Calculations on CrTi3O6 (P1) with r2SCAN+U yield a magnetic moment of 0.00 μB/atom.
With r2SCAN+U, we obtain for AcCrO3 (Pm-3m) a computed band gap of 2.92 eV.